First-principles data

Rh₅InGa₄ (space group P4/mmm)
functional: DFT (r2SCAN)
worst-axis resistivity scaling figure of merit ρ0 × λ: 17.7 ×10⁻¹⁶ Ω m²

In5Ga2Sn2 (space group C2/m)
functional: DFT (r2SCAN)
worst-axis resistivity scaling figure of merit ρ0 × λ: 20.0 ×10⁻¹⁶ Ω m²

SrNi4GeP2 (space group P4/mmm)
functional: DFT (r2SCAN)
worst-axis resistivity scaling figure of merit ρ0 × λ: 34.3 ×10⁻¹⁶ Ω m²

Sr₂BiPdO₆ (space group P2₁/c)
functional: DFT (r2SCAN)
worst-axis resistivity scaling figure of merit ρ0 × λ: 35.6 ×10⁻¹⁶ Ω m²

La₂Rh₃Ga (space group R-3m)
functional: DFT (r2SCAN)
worst-axis resistivity scaling figure of merit ρ0 × λ: 21.0 ×10⁻¹⁶ Ω m²

CuZn3 (space group P63/mmc)
functional: DFT (r2SCAN)
worst-axis resistivity scaling figure of merit ρ0 × λ: 8.78 ×10⁻¹⁶ Ω m²

Ti₂Pd₃Cu₂ (space group C2/m)
functional: DFT (r2SCAN)
worst-axis resistivity scaling figure of merit ρ0 × λ: 25.2 ×10⁻¹⁶ Ω m²

Sc8PtAl2 (space group Immm)
functional: DFT (r2SCAN)
worst-axis resistivity scaling figure of merit ρ0 × λ: 108 ×10⁻¹⁶ Ω m²

La₃Au₂As₄ (space group C2/m)
functional: r2SCAN+rVV10
worst-axis resistivity scaling figure of merit ρ0 × λ: 68.6 ×10⁻¹⁶ Ω m²

AgAu6Al2 (space group Amm2)
functional: DFT (r2SCAN)
worst-axis resistivity scaling figure of merit ρ0 × λ: 17.1 ×10⁻¹⁶ Ω m²

BaPd₆As₄ (space group P-6m2)
functional: DFT (r2SCAN)
worst-axis resistivity scaling figure of merit ρ0 × λ: 18.0 ×10⁻¹⁶ Ω m²

Pr2Sc3Si4 (space group Pnma)
functional: DFT (r2SCAN)
worst-axis resistivity scaling figure of merit ρ0 × λ: 44.3 ×10⁻¹⁶ Ω m²